Simulation summary

| compound | space group | functional | hole effective mass (harmonic mean over directions) [m_e] |
|---|---|---|---|
| NaAgCl2 | P4/mmm | LDA+SOC | 0.646 |
| Ba2Hf7S16 | R-3 | DFT-LDA | 1.183 |